DFT results

P21/c-phase ZrO₂ with 6.25% of cation sites La, 3.12% of cation sites Ti and 1.56% of O sites vacant to compensate charge, zero stress, one Zr₂₉La₂TiO₆₃ special quasirandom structure (SQS) by r²SCAN+rVV10 → effective coordination number of oxygen 3.3, mean bond length around O 2.141 Å
SiO₂ (amorphous, 4.1 surface OH per nm²), intact adsorbed GaEt3, θ = 0.69 nm⁻² by r²SCAN on r²SCAN+rVV10 geometries (remark: one small patch, and a learned potential made the glass; the surface is metastable, as it has a lower form) → E_vac(with adsorbate) − E_vac(without adsorbate) 0.40 eV